First-principles data

Task: estimate the HSE result for a gallium-site vacancy next to silicon incorporated on the gallium sublattice in monoclinic gallium oxide (charge -1, spin 1/2, on the Ga site with 4 O at a mean 1.84 Å and the Ga site with 4 O at a mean 1.84 Å, about Cs symmetry, nucleus: Ga with 6 O at 1.91 to 2.05 Å, 2.05 Å from the atom with the most spin, mean of 2 alike) (remark: this charge is never the stable one; the isotropic part lacks core polarization).
Answer: A_iso(⁶⁹Ga) -83.8 MHz and ⁶⁹Ga anisotropic hyperfine parameter b (A∥ = a + 2b) 1.30 MHz

Q: What does r²SCAN on HSE06 geometries give for a nitrogen–gallium divacancy in gallium nitride (GaN) (charge +3, spin 3/2, about Cs symmetry, nucleus: Ga with 4 N at 1.93 to 1.94 Å, 1.94 Å from the atom with the most spin, mean of 2 alike, the lower in isotropic coupling's size of 2 such) (remark: a state with opposed spins is lower; the ground state is unsure; the isotropic part lacks core polarization; in a test radical the isotropic part was over 25% off the all-electron value)?
A: The A_iso(⁶⁹Ga) is -35.4 MHz and the ⁶⁹Ga anisotropic hyperfine parameter b (A∥ = a + 2b) is 1.21 MHz.

Task: estimate the DD-PBE0 on HSE06 geometries result for a phosphorus-site vacancy in gallium phosphide (GaP) (charge -2, spin 1/2, about C2 symmetry, nucleus: Ga with 4 P at 2.37 to 2.39 Å, 4.26 Å from the atom with the most spin, mean of 2 alike) (remark: this charge is never the stable one; the isotropic part lacks core polarization).
Answer: A_iso(⁶⁹Ga) 181 MHz and ⁶⁹Ga anisotropic hyperfine parameter b (A∥ = a + 2b) 5.46 MHz

Task: estimate the DD-PBE0 on HSE06 geometries result for a gallium–arsenic divacancy in gallium arsenide (GaAs) (charge -1, spin 1/2, about Cs symmetry, nucleus: Ga with 4 As at 2.45 to 2.47 Å, 4.07 Å from the atom with the most spin) (remark: this charge is never the stable one; the isotropic part lacks core polarization).
Answer: A_iso(⁶⁹Ga) 79.5 MHz and ⁶⁹Ga anisotropic hyperfine parameter b (A∥ = a + 2b) 5.07 MHz

Task: estimate the HSE result for an interstitial iron atom next to a gallium substitutional in silicon (Si) (charge 0, spin 3/2, about C3v symmetry, nucleus: Ga with 4 Si at 2.33 to 2.44 Å and 1 Fe at 2.49 Å, part of the defect, 2.49 Å from the atom with the most spin) (remark: the isotropic part lacks core polarization).
Answer: A_iso(⁶⁹Ga) -16.5 MHz and ⁶⁹Ga anisotropic hyperfine parameter b (A∥ = a + 2b) -3.40 MHz

Task: estimate the PBEsol on HSE06 geometries result for a native gallium interstitial in IGZO (InGaZnO4) in P2/m (Ga and Zn ordered in rows, charge +2, spin 1/2, about Cs symmetry, nucleus: Ga with 5 O at 1.86 to 2.03 Å, 4.85 Å from the atom with the most spin) (remark: this charge is never the stable one; the isotropic part lacks core polarization).
Answer: A_iso(⁶⁹Ga) 75.2 MHz and ⁶⁹Ga anisotropic hyperfine parameter b (A∥ = a + 2b) 0.82 MHz